Calculated properties

Within HSEsol+SOC, Hg2PtCu3 [P-3m1] is found to have a N(E) within ~0.2 eV of EF of 0.249 states/eV per atom.

Within LDA (VWN), Lu2ZnSb (lutetium zinc antimonide) [Amm2] is found to have a N(E) within ~0.2 eV of EF of 0.635 states/eV per atom and a mean Fermi velocity ⟨vF⟩ of 3.769 10⁵ m/s.

Within HSE06, CaRhMnSi2 (calcium rhodium manganese silicide) [I-4m2] is found to have a N(E) within ~0.2 eV of EF of 0.338 states/eV per atom, a spin polarization near the Fermi level of 12.13 % and a maximum local spin moment of 3.907 Bohr magnetons.

WMo5 [C2/m] was studied in HSE12s, where its N(E) within ~0.2 eV of EF equals 0.426 states/eV per atom.